transition-state theory on HSE06-D3(BJ)//r²SCAN+rVV10 predicts that butyltrihydroxysilane adsorbed on amorphous HfO2 surface with an OH density of 6.7 nm⁻² (slab cell with a surface area of 1.19 nm²) (remark: not checked against measurements; one patch of a glass that a learned potential made) has an activation energy for molecular desorption from the Arrhenius equation at 250 °C of 1.93 eV, a base-10 logarithm of the rate constant for desorption of the intact molecule in s⁻¹ at 150 °C of -2.4, a base-10 logarithm of the rate constant for desorption of the intact molecule in s⁻¹ at 250 °C of 2.0, a base-10 logarithm of the rate constant for desorption of the intact molecule in s⁻¹ at 350 °C of 4.9 and a base-10 logarithm of the rate constant for desorption of the intact molecule in s⁻¹ at 450 °C of 7.1.
transition-state theory on HSE06-D3(BJ)//r²SCAN+rVV10 gives the reaction [C4H10N]H* + HfCp(NMe2)3 → [C4H10N]Hf(C5H5)(NMe2)2* + HNMe2 (HfCp(NMe2)3 = (cyclopentadienyl)tris(dimethylamido)hafnium) at a full inhibitor layer of butylamine (bound by BuNH2 → C4H11N*; 1.7 per nm²) on amorphous Si3N4 with surface densities of 4.3 NH2 and 4.3 NH per nm² (1.16 nm² supercell, gas pressure 10 Pa) (remark: not checked against measurements; a product has no bond to the surface, and might desorb; an unconfirmed saddle; its edge-sharing tetrahedra may be unusually reactive; one patch of a glass that a learned potential made; other bonds change too; the slab has a lower form; with estimated vibrations) a log₁₀ of the net reaction rate per surface site (s⁻¹) at 150 °C, side reactions ignored of -2.7, a log₁₀ of the net reaction rate per surface site (s⁻¹) at 250 °C, side reactions ignored of -2.9 and a log₁₀ of the net reaction rate per surface site (s⁻¹) at 350 °C, side reactions ignored of -2.9.